Computed values

Formula & System & Functional & Remark & Result \\
\hline
bare TiN(100) & reaction [C6H6N]* + Mo(CO)6 → [C6H6N]Mo(CO)5* + CO at a full inhibitor layer of aniline (bound by aniline → C6H6N* + ½ H2; 4.5 per nm²), less one molecule per cell,, 1.78 nm² cell & optB88-vdW//r²SCAN+rVV10 & not checked against measurements; its electronic state is in doubt & activation energy from the adsorbed state 1.51 eV \\
pristine W(110) & reaction AlEt3 → AlEt2* + Et* (AlEt3 = triethylaluminium) at a full inhibitor layer of butanethiol (bound by BuSH → C4H9S* + ½ H2; 6.1 per nm²), 1.48 nm² supercell, gas pressure 10 Pa & transition-state theory on r²SCAN+rVV10 & not checked against measurements; from a constrained structure, not a true saddle; the final products' energy is unknown; with estimated vibrations & log10 of the site-normalized net reaction rate in s⁻¹ at 150 °C, with competing channels neglected -52.1; log10 of the site-normalized net reaction rate in s⁻¹ at 250 °C, with competing channels neglected -42.8; log10 of the site-normalized net reaction rate in s⁻¹ at 350 °C, with competing channels neglected -36.4 \\